Calculated properties

1. amorphous InGaZnO_x (In/Ga/Zn molar ratio 2/1/3), O atom (bonded to 3 In and 1 Zn; to 4 In without the defect; 3.65 Å from the defect) at interstitial H (charge -1; as a hydroxyl; nearest metals In at 2.5 Å, Zn at 2.7 Å, In at 2.8 Å, In at 2.8 Å and In at 3.1 Å): r²SCAN (remark: not checked against measurements; a learned potential made the glass; it may ionize in a larger cell; metals trap two of the electrons, and in HSE06 such forms are almost never as stable as charge +1; includes a lasting rearrangement of the glass; without the cell's charged background, about 0.2 eV higher per unit of positive charge; with the core hole its sign may differ) ΔEB(O 1s, initial state) with respect to the pristine-film O average -0.43 eV, initial-state O 1s core-level shift (CLS) from the same atom's binding energy in the pristine structure -0.50 eV
2. 4H-SiC (P63mc) with P on 6.25% of the Si sites (3.0×10²¹ cm⁻³), periodic array of neutral dopants, site beside 4 C (quasi-cubic), at the undoped r2SCAN lattice, site symmetry 3m, no spin-orbit coupling: TASK on r²SCAN geometries (remark: the same calculation in HSE06 missed its lab check; another form is close in energy, and other methods may prefer it) c-axis optical effective mass of the undoped host at the same electron density in the rigid-band approximation 1.26 m0, m_opt,⊥c (undoped host, RBA, matched electron concentration) 0.376 m0
3. hexafluoroacetylacetone (enol) adsorbed on bare anatase TiO2(101), coverage 0.86 per nm², intact: r²SCAN+rVV10 (remark: at best metastable, as a reacted form is lower in r2SCAN+rVV10) adsorption-induced deformation energy of the surface 1.74 eV, adsorbate strain energy (distortion/interaction analysis) 3.07 eV, adsorbate-surface interaction energy E_int at the adsorbed geometry -6.01 eV, nonlocal dispersion component of E_ads -0.66 eV
4. amorphous In-Ga-Zn oxide (In:Ga:Zn = 1:1:2), Zn atom (neighbours O at 1.98, 1.98 and 2.02 Å; H at 1.61 Å; nearest metal Zn at 2.94 Å; 1.61 Å from the defect) at an O vacancy holding one H (charge -1; as H on metal; the missing O was bonded to 1 In, 1 Ga and 2 Zn; nearest metals Zn at 2.1 Å, In at 2.3 Å, Zn at 2.3 Å, Ga at 2.5 Å and Ga at 3.4 Å): r²SCAN (remark: not checked against measurements; a learned potential made the glass; metals trap two of the electrons, and in HSE06 such forms are almost never as stable as charge +1; includes a lasting rearrangement of the glass; without the cell's charged background, about 0.2 eV higher per unit of positive charge; with the core hole its sign may differ) ΔEB(Zn 1s, initial state) with respect to the pristine-film Zn average 0.92 eV, initial-state Zn 1s core-level shift (CLS) from the same atom's binding energy in the pristine structure 0.71 eV
5. ScF₃(100) at its fivefold site, reaction ScI2* + F* + HI(g) → ScI3* + HF(g) at a top Sc atom (originally bonded to 5 F), 1.62 nm² cell: r²SCAN+rVV10 (remark: not checked against measurements; a state may be metastable) ligand-uptake reaction energy 1.31 eV
6. pristine (101̄0)-oriented slab of wurtzite-phase ZnO, Cl atom (bonded to 3 Zn of the surface) of the adsorbed product of the step MoO2Cl* → MoO2* + Cl* (earlier: MoO2Cl2 dissociates at its bond to Cl), coverage 0.75 per nm²: r²SCAN ΔSCF on r²SCAN+rVV10 geometries (remark: its lab check passed, but had no case like this; the product may have lower forms) EB(Cl 2p3/2) (adsorbate-free surface E_vac = 0, calibrated to one experimental line) 204.47 eV
7. the (111) twin boundary in monoclinic HfO2: r²SCAN maximum interstitial hole radius (hole center to nearest nucleus) 2.18 Å
8. Hf-alloyed SrTiO₃ perovskite with 1 Hf on the Ti sublattice per 4 formula units, (001) film at -3% biaxial strain, space group P4: GGA-PBEsol (remark: not checked against measurements; for one orientation of the dopants) energy cost of straining the stress-free cell 67.1 meV per formula unit, average in-plane stress σ_avg (> 0 for tension) -7.6 GPa
9. ZnEt2 adsorbed on bare β-Ga2O3(010), coverage 0.73 per nm², intact: r²SCAN+rVV10 (remark: the surface is metastable, as it has a lower form; at best metastable, as a reacted form is lower in r2SCAN+rVV10) d_min(Zn_ads-Ga_surf) 2.40 Å, d_min(C_ads-Ga_surf) 2.08 Å, d_min(Zn_ads-O_surf) 1.96 Å, largest Δr(Zn–C) upon adsorption 0.312 Å, largest Δr(C–H) upon adsorption 0.024 Å
10. thermal-mode ALD of RhAl, step 1 RhF₆, step 2 Al(CH₃)₃, step 3 H₂, on the RhAl(110) growth surface with both Al and Rh in the terminating layer, doses: 10 Pa for 2 s then 100 Pa for 10 s then 100 Pa for 10 s, with 5 s purges: a mean-field microkinetic model on RPBE//rev-vdW-DF2 (worse than guessing on published processes) (remark: this model missed its lab check; saturation is unsure, as dense layers rebuild the surface; a dose's limit may be the assumed depth at some temperatures) onset temperature of the ALD window in a scan from 50 to 400 °C 400 °C, upper temperature limit of the ALD window (scanned from 50 to 400 °C) 400 °C
11. TiN(111) covered by 2/3 ML O + 1/3 ML OH, both on the N sites that continue the bulk lattice, surface Ti atom (bonded to H and 3 O, and to 2 Cl and Mo of the adsorbate; 0.8 Å above the adsorbate-free surface's top heavy atom) beside intact adsorbed MoCl5, coverage 1.08 per nm²: RPBE ΔSCF on r²SCAN+rVV10 geometries (remark: its lab check passed, but had no case like this; an idealized termination; may be in another magnetic state; its calibration, in a metal, may not carry over; a bond of the surface opens; may include a change of magnetic state) Ti 2p3/2 XPS peak position on a Fermi-referenced binding-energy scale calibrated with one measured line 454.91 eV
12. gas-phase DI channel e⁻ + BCl₃ → 2e⁻ + BCl₂⁺ + Cl: CCSD(T)//ωB97X-D3(BJ) (remark: not checked against measurements) thermochemical threshold at 0 K 12.39 eV
13. subsurface interstitial O under the Al/Sc-terminated Al3Sc(111) surface, 1.1 O atoms/nm², most stable site 2.15 to 4.3 Å deep: rev-vdW-DF2 height h of O above the top atoms of the bare surface -3.17 Å, O–Al nearest-neighbour distance 1.86 Å, O–Sc nearest-neighbour distance 2.10 Å, Bader charge on O -1.78 e
14. amorphous In-Zn oxide (In:Zn = 1:2), O atom (bonded to 4 Zn at 1.95 to 2.03 Å), defect-free, quenched sample 2: r²SCAN (remark: such values missed their lab check; a learned potential made the glass) oxygen-17 quadrupolar coupling C_Q 2.39 MHz, electric field gradient asymmetry parameter 0.44
15. neutral aqueous hydrolysis of the Si-O bond in the HSQ model cluster SiH(OSiH₃)₂-OSiH₃, 3 further explicit waters, in pure water, associative path: PBE0-D3(BJ)/SMD//B3LYP-D4 (remark: this method missed its lab check; in ωB97M-V/SMD it lies below a neighboring minimum, so is no barrier from that side) TS2 free energy referenced to the free reactants (H-transfer step, T = 25 °C) 74.1 kJ/mol, free energy of the third transition state (Si-O bond breaking with hydrogen transfer) with respect to the isolated reactants at 25 °C 75.4 kJ/mol
16. gas-phase dissociative ionization e⁻ + ZrCl3(NEtMe) → ZrCl2(NEtMe) + Cl⁺ + 2 e⁻: ωB97M-V//ωB97X-D3(BJ) (remark: not checked against measurements) thermochemical threshold at 0 K 18.01 eV